DFT results

[DFT (PBEsol)] SiGe in I-4m2: cell length a = 4.943 angstrom, c lattice constant = 2.733 angstrom, ρ = 5.008 g/cm³, average distance from each atom to its closest neighbor = 2.564 angstrom, shortest interatomic distance involving Si = 2.564 angstrom